DFT results

r²SCAN predicts that tetragonal MoO6Sr2Ta [I4/m] has a ΔHf of -3.0 eV per atom.
r2SCAN+rVV10 gives SnCF8 [Cm] a ΔHf of -2.3 eV per atom.
r2SCAN+U gives GaV2O4 [I41md] a ΔHf of -2.4 eV per atom.
r²SCAN gives triclinic AgNaO2Xe [P-1] a ΔHf of -0.6 eV per atom.
r²SCAN gives monoclinic Ga2O6Ru [P2_1/c] a ΔHf of -1.5 eV per atom.
r2SCAN+rVV10 predicts that Mn3ZrS5 [C2/m] has a ΔHf of -1.3 eV per atom.
r2SCAN+U+rVV10 predicts that orthorhombic Cl5Cs2MoO [Cmcm] has a ΔHf of -1.8 eV per atom.
r²SCAN gives Nb3Ag5 [Cmmm] a ΔHf of 0.3 eV per atom.
r²SCAN gives InTaF3 [P1] a ΔHf of -2.5 eV per atom.
r²SCAN gives Ni3Ga2Ge [Pnma] a ΔHf of -0.3 eV per atom.
r2SCAN+U gives tetragonal O5VZn3 [I4_1/a] a ΔHf of -1.9 eV per atom.
r2SCAN+rVV10 gives triclinic CuO5TeTi [P-1] a ΔHf of -1.8 eV per atom.
r2SCAN+rVV10 predicts that monoclinic AuNbSbTe4 [Cc] has a ΔHf of -0.2 eV per atom.
r2SCAN+rVV10 gives triclinic Au2RuSe2 [P1] (spin-paired calculation) a ΔHf of 0.0 eV per atom.
r²SCAN predicts that cubic As4Be4Sn5 [F-43m] has a ΔHf of 0.7 eV per atom.
r2SCAN+rVV10 gives CrTiNb2S4 [P2/c] a ΔHf of -1.2 eV per atom.